DFT results

Crystal & Space group & System & Functional & Remark & Isotropic HFCC of ²⁹Si [MHz] & Axial spin-dipolar term b of the ²⁹Si A-tensor (A∥ = a_iso + 2b) [MHz] \\
\hline
diamond cubic Si & Fd-3m & Ga on Si's site next to interstitial Cr, charge 0, spin 5/2, about C3v symmetry, nucleus: Si with 4 Si at 2.35 to 2.36 Å, 4.55 Å from the atom with the most spin, mean of 3 alike & r2SCAN on HSE06 geometries & the isotropic part lacks core polarization & -3.37 & -0.16 \\
3C-SiC & - & W atom occupying a Si lattice site, 3C polytype, charge 0, spin 1, about Td symmetry, nucleus: Si with 4 C at 1.88 to 1.89 Å, 5.35 Å from the atom with the most spin, mean of 12 alike & HSE06 hybrid DFT & the isotropic part lacks core polarization & -1.14 & -0.09 \\